Computed values

Calculations on rhombohedral YMn12B6 (R-3m) with DFT-PBE yield a heat of formation of -0.27 eV/atom.
With PET-OMat-S (machine-learned potential), we obtain for rhombohedral ordered Sn0.3Ge0.4Si0.3 (R3m) a heat of formation of 0.10 eV/atom.
With optB88-vdW, we obtain for Sb4NCl (P3m1) a heat of formation of 0.16 eV/atom.
Calculations on cubic ordered BaZr0.5Ti0.5O3 (Fm-3m) with revPBE (remark: doubtful: it includes the strain energy of another functional's geometry) yield a heat of formation of -3.00 eV/atom.
Calculations on B-Ta2O5 (C2/c) with LAK (remark: doubtful: it includes the strain energy of another functional's geometry) yield a heat of formation of -3.22 eV/atom. In experiments on Ta2O5 (phase not stated), the formation enthalpy is -2100 kJ/mol (298 K).
Calculations on rhombohedral ordered NaTa0.5Nb0.5Se3 (R3) with WC (remark: doubtful: it includes the strain energy of another functional's geometry) yield a heat of formation of -0.71 eV/atom.
Calculations on hexagonal MnCo3 (P-6m2) with MACE-MPA-0 (machine-learned potential) yield a heat of formation of 0.04 eV/atom.
Calculations on Co2PtRuSi4 (Pm) with SCAN (remark: doubtful: it includes the strain energy of another functional's geometry) yield a heat of formation of -0.62 eV/atom.
Calculations on Ni3Cu5In4 (P63/mmc) with DFT-PBE yield a heat of formation of -0.02 eV/atom.
Calculations on rhombohedral CrMn3Ge4 (R3) with PET-OMat-S (machine-learned potential) yield a heat of formation of -0.12 eV/atom.
With DFT-PBE, we obtain for PbHg6Se7 (R3m) a heat of formation of -0.22 eV/atom.
With DFT (LDA), we obtain for hexagonal Pd6GeSi2 (P-62m) (remark: doubtful: it includes the strain energy of another functional's geometry) a heat of formation of -0.68 eV/atom.